{"formula": "simple cubic phosphorus", "xc": "r²SCAN+rVV10", "energy of formation [eV/atom]": 0.11, "experiment": "P (red): formation enthalpy -18 kJ/mol (relative to white P)"}
{"formula": "CsAlGe2S6", "sg": "P1", "xc": "DFT-PBE", "energy of formation [eV/atom]": -0.77}
{"formula": "C14 Laves phase BaMg2", "xc": "DFT-r2SCAN", "energy of formation [eV/atom]": -0.10, "experiment": "formation enthalpy -6.4 kJ/mol (MgZn2 type (C14), 298 K)"}
{"formula": "Y2BrCl5", "sg": "Amm2", "xc": "r²SCAN+rVV10", "energy of formation [eV/atom]": -2.50}
{"formula": "aluminum oxychloride (AlOCl)", "sg": "F-43m", "xc": "DFT-PBE", "energy of formation [eV/atom]": -2.06, "experiment": "AlOCl (orthorhombic): formation enthalpy -793.3 kJ/mol, or -2.741 eV/atom (298 K)"}
{"formula": "manganese dioxide (MnO2)", "sg": "Pa-3", "xc": "r²SCAN+U", "energy of formation [eV/atom]": -1.67, "experiment": "MnO2 (β, P42/mnm): formation enthalpy -520 kJ/mol (298.15 K)"}
{"formula": "La5Ni2Sn", "sg": "I4/mcm", "xc": "DFT-PBEsol", "energy of formation [eV/atom]": -0.38}
{"formula": "TiVNiBe", "sg": "F-43m", "xc": "DFT-r2SCAN", "energy of formation [eV/atom]": -0.21}
{"formula": "Cs3InCl6", "sg": "Fm-3m", "xc": "DFT-r2SCAN", "energy of formation [eV/atom]": -1.95}
{"formula": "W2FeB2", "sg": "P4/mbm", "xc": "DFT-PBEsol", "energy of formation [eV/atom]": -0.43}
{"formula": "TiOs2Si2", "sg": "I4/mmm", "xc": "DFT-PBE", "energy of formation [eV/atom]": -0.34}
{"formula": "TlPbBiF6", "sg": "P-6", "xc": "DFT-r2SCAN", "energy of formation [eV/atom]": -2.44}
{"formula": "Sr2MnO2Cl2", "sg": "I4/mmm", "xc": "r²SCAN+U", "energy of formation [eV/atom]": -2.68}
{"formula": "Nb2Pb15Se3", "sg": "P-6m2", "xc": "DFT-r2SCAN", "energy of formation [eV/atom]": -0.25}
{"formula": "KTaBr6", "sg": "F-43m", "xc": "r²SCAN+rVV10", "energy of formation [eV/atom]": -1.28}
{"formula": "YPtIn", "sg": "Pnma", "xc": "DFT-r2SCAN", "energy of formation [eV/atom]": -1.10}